Calculations on MoCu (Amm2) (in the MoAg lattice) with vdW-DF-C09 yield a calculated band gap Eg of 0.0 eV. Calculations on HfZrRuN3 (P3m1) with DFT (PBEsol) yield a product of resistivity and electron mean free path in the ab plane of 13.92 10⁻¹⁶ Ω m², an out-of-plane (c-axis) ρλ product of 10.10 10⁻¹⁶ Ω m², an isotropic Poisson ratio (VRH) of 0.264, a polycrystalline longitudinal sound velocity of 6.989 km/s, a polycrystalline transverse sound velocity of 3.956 km/s and a ΘD (elastic) of 592.9 K. Calculations on CoMgSb (F-43m) with DFT (PBEsol) yield an atomic volume of 18 Å³ per atom. With r2SCAN+rVV10, we obtain for Mg3Nb2O8 (R-3m) an atomic volume of 12 Å³ per atom. Calculations on ScCuRhSi2 (I-4m2) with r2SCAN meta-GGA yield an atomic volume of 15 Å³ per atom. With DFT (PBEsol), we obtain for TaAgCu4 (F-43m) a density of states within about 0.2 eV of the Fermi energy of 0.256 states/eV per atom, an isotropic shear modulus μ (Hill approximation) of 87.56 GPa, a Young's modulus (Voigt–Reuss–Hill average) of 227.1 GPa, an elastic constant C11 of 283.8 GPa, an elastic constant C12 of 137.1 GPa and an elastic constant C44 of 98.60 GPa. Calculations on ordered Mg0.5Cd0.5O (R-3m) with mBEEF yield an atomic volume of 11 Å³ per atom. Calculations on copper aluminium ditelluride (CuAlTe2) (Pm) with DFT-LDA (remark: doubtful) yield a conduction-band effective mass of 0.31 m_0. Calculations on PbMg4SeTe4 (I4/mmm) (pressure: 4 GPa) with PBEsol0 yield a calculated band gap Eg of 1.5 eV. With DFT-LDA, we obtain for IrSiS (P21/c) a calculated band gap Eg of 1.1 eV. With HSE06 hybrid DFT, we obtain for LaCd2SnGe (I4mm) (on the lattice of LaAg2SnGe) a calculated band gap Eg of 0.0 eV. With optB88-vdW, we obtain for Au2In (Fd-3m) a formation energy from the elements of 0.0 eV atom⁻¹. Calculations on Ag2HgSiSe3Te (Cm) ((001) plane strained biaxially by +1.5%) with DFT (PBEsol) yield a density of states within about 0.2 eV of the Fermi energy of 0.070 states/eV per atom, a strain energy per atom of 1.467 meV per atom and an average of the two in-plane principal stresses (tension taken as positive) of 0.587 GPa. With DFT (PBEsol), we obtain for PdCu6Zn (P4/mmm) a density of states within about 0.2 eV of the Fermi energy of 0.304 states/eV per atom, an isotropic shear modulus μ (Hill approximation) of 58.40 GPa, a Young's modulus (Voigt–Reuss–Hill average) of 156.8 GPa, an elastic constant C11 of 264.1 GPa, an elastic constant C12 of 88.66 GPa and an elastic constant C13 of 144.7 GPa. Calculations on LaZnAl (Imm2) with r2SCAN meta-GGA yield a lowest Γ-point phonon frequency excluding acoustic modes (imaginary reported as negative) of 69.05 cm^-1. With r2SCAN meta-GGA, we obtain for ordered Cd0.5Hg0.5S (R3m) a lowest Γ-point phonon frequency excluding acoustic modes (imaginary reported as negative) of 20.32 cm^-1. With r2SCAN meta-GGA, we obtain for Sr3Ca3Pt3Ag2Au (C2) (+2.4% biaxial strain in (100), no Poisson relaxation) a lowest Γ-point phonon frequency excluding acoustic modes (imaginary reported as negative) of 47.10 cm^-1. With PET-OMAD-S (machine-learned potential), we obtain for ordered MgS0.25Se0.75 (Pm-3m) (pressure: 12 GPa) a Tr(κL)/3 at 300 K of 22.55 W/(m K) and a Tr(κL)/3 at 300 K with zero isotopic mass variance of 23.95 W/(m K). With r2SCAN meta-GGA, we obtain for Ga4P2BiSb (P-4m2) a lowest Γ-point phonon frequency excluding acoustic modes (imaginary reported as negative) of 42.47 cm^-1. Calculations on spinel Sc2CdSe4 with TM (remark: doubtful: it includes the strain energy of another functional's geometry) yield a formation energy from the elements of -1.4 eV atom⁻¹. Calculations on Ru5Ga (Cmmm) with DFT-LDA yield a calculated band gap Eg of 0.0 eV. With DFT (PBEsol), we obtain for SrPtZn (P4/nmm) a formation energy from the elements of -0.6 eV atom⁻¹. With r2SCAN meta-GGA, we obtain for ordered Sc0.5In0.5N (P-4m2) a calculated band gap Eg of 1.6 eV. Calculations on BeCd2O3 (Imm2) ((001) plane strained biaxially by -1.6%) with r2SCAN meta-GGA yield a calculated direct band gap of 0.912 eV.